First-principles data

| Formula | Space group | Case | Functional | Computed band gap [eV] |
|---|---|---|---|---|
| ThSe | - | (110) film, about 10 Å thick, with Y for the outermost Th | HSE06 | 0.00 |
| (110)-oriented CaMgGa₂ surface | #225 | 12.2 Å thick film | HSE06 | 0.00 |
| TeP2O6Cl2 | P-3 | - | LDA | 3.72 |
| Fe₉PtPd₂ | #164 | - | PBEsol | 0.00 |
| Pb3Sn2S2Te3 | Cm | (010) surface, 4.4 Å film | HISS+SOC | 1.57 |
| Ir3Rh5Sn4 | Pm | - | r²SCAN | 0.00 |
| ordered SnMoS₂.₅Se₁.₅ | #8 | isolated sheet, 2-layer-thick film | HSE06+D3 | 0.72 |
| (112̄0)-oriented ordered Mg₀.₅Cd₀.₂₅Hg₀.₂₅Se surface | #156 | 4.3 Å thick film | N12 | 2.31 |
| GeSi₂ | #11 | - | PBEsol | 0.37 |
| (101)-oriented V₃W₂Al surface | #123 | 11.7 Å thick film | HISS | 0.00 |
| La2InGe2 | P4/mbm | - | PBEsol+SOC | 0.00 |
| La3RhPt2In3 | P-62m | - | HSE06 | 0.00 |